DFT results

one Co atom on free-standing pristine monolayer 1T-TiS2, at the transition state for passing through | r2SCAN+rVV10 | distance from the sheet's mid-plane: 0.26 Å | Bader charge of Co: 0.23 e | Hirshfeld moment of Co: 1.18 μB | net spin moment: 1 μB | shortest Co-S distance: 2.08 Å | shortest Co-Ti distance: 2.23 Å
one K atom on free-standing monolayer 1H-MoS2 with Re in place of one Mo, where it lands | r2SCAN+rVV10 (remark: this method missed its lab check) | distance from the sheet's mid-plane: 4.03 Å
one Mo atom on free-standing monolayer 1T-PtS2 with two S vacancies, one in each face and as close as they can be, at its deepest site | r2SCAN+rVV10 (remark: a lower state that displaces an atom of the sheet isn't counted) | distance from the sheet's mid-plane: 0.58 Å | Bader charge of Mo: 1.27 e | Hirshfeld moment of Mo: 1.50 μB | net spin moment: 2 μB | shortest Mo-S distance: 2.27 Å | shortest Mo-Pt distance: 2.38 Å
one Ne atom + pristine 1L-TaS2 (1H phase, no substrate), in its well within the opening | rev-vdW-DF2 | distance from the sheet's mid-plane: 0.00 Å | Bader charge of Ne: -0.10 e | shortest distance from the guest Ne to the sheet's Ta: 2.17 Å | widening of the opening (mean in-plane move of the nearest atoms away from the guest): 0.25 Å | largest displacement of an atom of the sheet: 0.26 Å | net spin moment: 0.00 μB